Computed values

Zn at the Σ13 (431)[-111] symmetric tilt grain boundary in bcc Mo (substituting for Mo, 0.99 solute atoms per nm²) was studied in r²SCAN + Landauer transport (remark: this method missed its lab check on pure metals' clean boundaries; may not be converged), where its increase in resistance-area product over the clean boundary equals 0.069 fΩ m², its resistance-area product equals 0.879 fΩ m², its 1 − T̄ (T̄ = mean electron transmission probability) equals 51.0 % and its Landauer conductance divided by cross-sectional area equals 0.5804 ×10¹⁵ S/m².
Within PBEsol + Landauer transport, interstitial F at the Σ3 (112)[1-10] symmetric tilt grain boundary in L12 Al3Sc (1.22 solute atoms per nm²) (remark: the same calculation in r2SCAN missed its lab check on pure metals' clean boundaries; may not be converged) is found to have an increase in resistance-area product over the clean boundary of -0.010 fΩ m², a resistance-area product of 1.73 fΩ m², a 1 − T̄ (T̄ = mean electron transmission probability) of 49.3 % and a Landauer conductance divided by cross-sectional area of 0.2859 ×10¹⁵ S/m².
Mo substituting for Ti at the (113) twin boundary in C54 TiSi$_{2}$ (coverage of 1.4 solute atoms per nm², with c the longest axis and a the shortest) was studied in PBEsol + Landauer transport (remark: the same calculation in r2SCAN missed its lab check on pure metals' clean boundaries; the solute hardly binds there; the solute's site lies off the boundary plane; may not be converged), where its increase in resistance-area product over the clean boundary equals 0.26 fΩ m², its resistance-area product equals 1.92 fΩ m², its 1 − T̄ (T̄ = mean electron transmission probability) equals 53.5 % and its Landauer conductance divided by cross-sectional area equals 0.2790 ×10¹⁵ S/m².
W at the Σ3 (112)[1-10] symmetric tilt grain boundary in fcc Cu (substituting for Cu, 1.6 solute atoms per nm²) was studied in r²SCAN + Landauer transport (remark: this method missed its lab check on pure metals' clean boundaries; may not be converged), where its increase in resistance-area product over the clean boundary equals 0.579 fΩ m², its resistance-area product equals 0.684 fΩ m², its 1 − T̄ (T̄ = mean electron transmission probability) equals 43.5 % and its Landauer conductance divided by cross-sectional area equals 0.6357 ×10¹⁵ S/m².
C at the Σ13 (431)[-111] symmetric tilt grain boundary in bcc W (interstitial, 3.91 solute atoms per nm²) was studied in PBEsol + Landauer transport (remark: the same calculation in r2SCAN missed its lab check on pure metals' clean boundaries; the solute changed the boundary's structure; the functionals differ widely on the added resistance; may not be converged), where its increase in resistance-area product over the clean boundary equals 0.060 fΩ m², its resistance-area product equals 1.38 fΩ m², its 1 − T̄ (T̄ = mean electron transmission probability) equals 55.6 % and its Landauer conductance divided by cross-sectional area equals 0.4026 ×10¹⁵ S/m².
the P-decorated Σ7(321)/[$\bar{1}$11] STGB in fcc-Ir (solute in place of Ir, solute density per area 3.62 nm⁻²) was studied in PBEsol + Landauer transport (remark: the same calculation in r2SCAN missed its lab check on pure metals' clean boundaries; the solute changed the boundary's structure; may not be converged), where its increase in resistance-area product over the clean boundary equals 0.049 fΩ m², its resistance-area product equals 0.772 fΩ m², its 1 − T̄ (T̄ = mean electron transmission probability) equals 60.9 % and its Landauer conductance divided by cross-sectional area equals 0.7883 ×10¹⁵ S/m².
Within r²SCAN + Landauer transport, the Mg-doped (11$\bar{2}$4)[1$\bar{1}$00] symmetric tilt grain boundary in hcp Ru (solute in place of Ru, solute density per area 3.1 nm⁻²) (remark: this method missed its lab check on pure metals' clean boundaries; may not be converged) is found to have an increase in resistance-area product over the clean boundary of -0.027 fΩ m², a resistance-area product of 0.716 fΩ m², a 1 − T̄ (T̄ = mean electron transmission probability) of 55.8 % and a Landauer conductance divided by cross-sectional area of 0.7790 ×10¹⁵ S/m².
Within PBEsol + Landauer transport, Zn at the Σ3(111)[1$\bar{1}$0] symmetric tilt CTB of fcc Rh (solute in place of Rh, solute density per area 5.33 nm⁻²) (remark: the same calculation in r2SCAN missed its lab check on pure metals' clean boundaries; may not be converged) is found to have an increase in resistance-area product over the clean boundary of 0.329 fΩ m², a resistance-area product of 0.407 fΩ m², a 1 − T̄ (T̄ = mean electron transmission probability) of 47.3 % and a Landauer conductance divided by cross-sectional area of 1.161 ×10¹⁵ S/m².